Computed values

According to DFT-r2SCAN, AuCu (P4/mmm) (on the lattice of NiCu) has a density of states within about 0.2 eV of the Fermi energy of 0.194 states/eV per atom and an average Fermi velocity of 12.99 10⁵ m/s.
According to rSCAN, intermetallic Hg3Bi2 (P-3m1, #164) has a density of states within about 0.2 eV of the Fermi energy of 0.320 states/eV per atom.
At the DFT-r2SCAN level, strontium aluminum lead oxide (SrAl2PbO6) (P4/mmm, #123) (under 1.5 GPa) shows a density of states within about 0.2 eV of the Fermi energy of 0.488 states/eV per atom.
At the r2SCAN+D3(BJ) level, Te (Pm-3m, #221) ([110]–[001] shear strain: +4.5%) (remark: doubtful: the differences between the cells may be largely numerical noise or rounding) shows a density of states within about 0.2 eV of the Fermi energy of 0.554 states/eV per atom.
According to DFT-PBEsol, NbWAsP3 (Cm, #8) (under biaxial strain of +1.2% in the (001) plane) has a density of states within about 0.2 eV of the Fermi energy of 0.436 states/eV per atom, an energy difference ΔE with respect to the unstrained lattice of 3.969 meV atom⁻¹ and a direction-averaged in-plane stress σip (positive for tension) of 3.389 GPa.
According to rSCAN, tin magnesium telluride (SnMgTe2) (R-3m, #166) (remark: doubtful) has a density of states within about 0.2 eV of the Fermi energy of 0.033 states/eV per atom.
At the DFT-PBEsol level, intermetallic CoPt2Al2 (Imm2, #44) (in the CoNi2Al2 lattice) shows a density of states within about 0.2 eV of the Fermi energy of 0.538 states/eV per atom.
At the DFT-PBE level, ZrMoGeSi3 (Amm2) (-0.75% uniaxial strain along [100]) shows a density of states within about 0.2 eV of the Fermi energy of 0.396 states/eV per atom.